formula & case & theory & work function Φ [eV] \\
\hline
Pd$_{4}$Ni & (001) thin film, about 9 Å thick ({100} on the underlying cubic axes), with Li for the outermost Pd & PBEsol+SOC & 2.98 \\